Simulation summary

At the harmonic transition-state theory on optB88-vdW//rev-vdW-DF2 level, the reaction Rh(acac)(cod)* → Rh(cod)* + acac* on Rh(111) precovered with 23.5 B per nm² (1.57 nm² cell, acac: acetylacetonate, cod: 1,5-cyclooctadiene) (remark: the same calculation in rev-vdW-DF2 missed its lab check on clean surfaces' barriers; the layer has a lower arrangement that the search missed; the barrier may be far too high, as the path may not begin at the reactant's lowest pose; the saddle has no imaginary mode on a rigid slab; the surface itself rearranges; the search may have missed a lower arrangement of the layer; DFT didn't follow the whole path; the saddle is mainly another motion than the bond's breaking; may be too fast, as any rise to the separated fragments isn't counted) shows a base-10 logarithm of the reactive sticking coefficient at 300 °C of 0.0.

According to harmonic transition-state theory on RPBE//rev-vdW-DF2, the reaction Co(acac)3* → Co(acac)2* + acac* on Co/Si-terminated CoSi(100) precovered with 5.1 Cl per nm² (1.56 nm² cell, acac: acetylacetonate) (remark: only an estimate, as no saddle converged; may be too fast, as any rise to the separated fragments isn't counted) has a log10 of the reactive uptake coefficient at 300 °C, excluding site blocking by the layer of -48.8.

According to harmonic transition-state theory on rev-vdW-DF2, Mo–Cl bond scission in surface-bound Mo((CH₃)₃CN)2Cl₂, yielding Mo((CH₃)₃CN)2Cl* and Cl*, on a (110) molybdenum surface with 24.0 coadsorbed B atoms per nm² (surface cell area 1.75 nm²) (remark: this method missed its lab check on clean surfaces' barriers; the barrier may be far too high, as the path may not begin at the reactant's lowest pose; the search may have missed a lower arrangement of the layer; no saddle was found on the path; may be too fast, as any rise to the separated fragments isn't counted) has a base-10 logarithm of the reactive sticking coefficient at 300 °C of 0.0.

At the harmonic transition-state theory on r2SCAN+rVV10//rev-vdW-DF2 level, the dissociation step Si₂H₆(ad) → 2 SiH₃(ad) on Ru(0001) initially covered with 1.9 × 10¹⁴ acac per cm² (1.59 nm² cell, acac: acetylacetonate) (remark: the same calculation in rev-vdW-DF2 missed its lab check on clean surfaces' barriers; the barrier may be too high, as the path starts above the reactants' lowest state; an earlier saddle may be higher) shows a log10 of the reactive uptake coefficient at 300 °C, excluding site blocking by the layer of 0.0.

At the harmonic transition-state theory on RPBE//rev-vdW-DF2 level, the reaction NiCp2* → Ni(Cp)* + (Cp)* on Ni/Si-terminated NiSi(111) precovered with 1.3 (Cp) per nm² (surface cell area 1.54 nm²) (remark: any barrier to entering the layer is left out; the saddle is mainly another motion than the bond's breaking; may be too fast, as any rise to the separated fragments isn't counted) shows a log10 of the reactive uptake coefficient at 300 °C, excluding site blocking by the layer of -12.7.

At the harmonic transition-state theory on r2SCAN+rVV10//rev-vdW-DF2 level, the reaction Co(iPr-amd)2* → Co(iPr-amd)* + iPr-amd* on Si-terminated CoSi2(111) precovered with 4.0 I per nm² (1.49 nm² cell, iPr-amd: N,N'-diisopropylacetamidinate) (remark: the same calculation in rev-vdW-DF2 missed its lab check on clean surfaces' barriers; a lower path may have been missed; any barrier to entering the layer is left out; may be too fast, as any rise to the separated fragments isn't counted; may be bound too weakly, as this method favours another spin) shows a log10 of the reactive uptake coefficient at 300 °C, excluding site blocking by the layer of -8.0.

According to harmonic transition-state theory on RPBE//rev-vdW-DF2, the splitting of surface-bound SiH₃CH₃ into adsorbed SiH₂CH₃ and one hydrogen adatom on the silicon-terminated (10-12) face of TaSi₂ precovered with 6.5 iodine atoms per square nanometer (surface cell area 1.53 nm²) (remark: the barrier may be far too high, as the path may not begin at the reactant's lowest pose; the surface itself rearranges; the layer rearranges into a higher form than its reference, and a lower one may exist; the search may have missed a lower arrangement of the layer; the barrier may be far too high, as the top wasn't joined to the reactant; getting through the layer probably has a higher barrier; no saddle, as the path falls straight to the products) has a log10 of the reactive uptake coefficient at 300 °C, excluding site blocking by the layer of -23.9.

At the harmonic transition-state theory on r2SCAN+rVV10//rev-vdW-DF2 level, the reaction Ni(CH2CHCH2)(Cp)* → Ni(CH2CHCH2)* + (Cp)* on Ni-terminated δ-Ni2Si(100) (axes b < a < c) precovered with 2.9 N(CH3)2 per nm² (1.05 nm² cell) (remark: the same calculation in rev-vdW-DF2 missed its lab check on clean surfaces' barriers; the barrier may be too high, as the path starts above the reactants' lowest state; the layer rearranges into a higher form than its reference, and a lower one may exist; may be too fast, as any rise to the separated fragments isn't counted) shows a log10 of the reactive uptake coefficient at 300 °C, excluding site blocking by the layer of -2.0.

According to harmonic transition-state theory on optB88-vdW//rev-vdW-DF2, the reaction SiH3N(CH3)2* → N(CH3)2* + SiH3* on Si-terminated C54-TiSi2(111) precovered with 8.8 CH3 per nm² (1.36 nm² cell) (remark: the same calculation in rev-vdW-DF2 missed its lab check on clean surfaces' barriers; the barrier may be far too high, as the path may not begin at the reactant's lowest pose; the surface itself rearranges; the layer rearranges into a higher form than its reference, and a lower one may exist; may include a further rebuilding of the surface; the barrier may be far too high, as the top wasn't joined to the reactant; no saddle, as the path falls straight to the products; may be too fast, as any rise to the separated fragments isn't counted) has a log10 of the reactive uptake coefficient at 300 °C, excluding site blocking by the layer of -24.6.

At the harmonic transition-state theory on rev-vdW-DF2 level, the reaction Ir(CH2CHCH2)(CO)3* → Ir(CH2CCH2)(CO)3* + H* on Ir(211) precovered with 5.5 H per nm² (1.82 nm² cell) (remark: this method missed its lab check on clean surfaces' barriers; may be too fast, as any rise to the separated fragments isn't counted) shows a log10 of the reactive uptake coefficient at 300 °C, excluding site blocking by the layer of 0.0.

At the harmonic transition-state theory on rev-vdW-DF2 level, the surface reaction SiH₃CH₃_ad → SiH₂CH₃_ad + H_ad on Si-terminated MoSi₂(112) (tetragonal phase) in the presence of 6.5 coadsorbed Br per nm² (surface cell area 1.24 nm²) (remark: this method missed its lab check on clean surfaces' barriers; the layer has a lower arrangement that the search missed; the surface itself rearranges; the layer rearranges into a higher form than its reference, and a lower one may exist) shows a log10 of the reactive uptake coefficient at 300 °C, excluding site blocking by the layer of -12.0.

According to harmonic transition-state theory on RPBE//rev-vdW-DF2, the reaction Sc(Me-amd)Cp2* → Sc(CH3NC(CH3)NCH2)Cp2* + H* on Al/Sc-terminated Al3Sc(111) precovered with 2.0 (Cp) per nm² (2.03 nm² cell, Me-amd: N,N'-dimethylacetamidinate) (remark: any barrier to entering the layer is left out; may be too fast, as any rise to the separated fragments isn't counted) has a log10 of the reactive uptake coefficient at 300 °C, excluding site blocking by the layer of -22.2.

At the harmonic transition-state theory on rev-vdW-DF2 level, the reaction NiCp(NO)* → Ni(Cp)* + NO* on Al/Ni-terminated NiAl(110) precovered with 10.7 H per nm² (surface cell area 0.94 nm²) (remark: this method missed its lab check on clean surfaces' barriers; the barrier may be too high, as the path starts above the reactants' lowest state; the layer rearranges into a higher form than its reference, and a lower one may exist; may be too fast, as any rise to the separated fragments isn't counted) shows a log10 of the reactive uptake coefficient at 300 °C, excluding site blocking by the layer of 0.0.

At the harmonic transition-state theory on RPBE//rev-vdW-DF2 level, the reaction Ti(CH₃)Cl₃* → Ti(CH₃)Cl₂* + Cl* on Al-terminated Al₃Ti(110) precovered with 7.1 CH₃ per nm² (surface cell area 1.4 nm²) (remark: the layer has a lower arrangement that the search missed; the surface itself rearranges; the layer rearranges into a higher form than its reference, and a lower one may exist; the search may have missed a lower arrangement of the layer; the layer is metastable; a lower path may have been missed; only an estimate, as no saddle converged; may be too fast, as any rise to the separated fragments isn't counted) shows a log10 of the reactive uptake coefficient at 300 °C, excluding site blocking by the layer of -34.5.